Simulation summary

## Cs3CoFeO5 (P3m1)
r2SCAN+rVV10 results
density ρ: 4.16 g cm⁻³
cohesive energy of the solid: 4.23 eV/atom

## CeV4Si2N2 (Cmmm)
PBE results
average volume per atom: 13.1 Å3/atom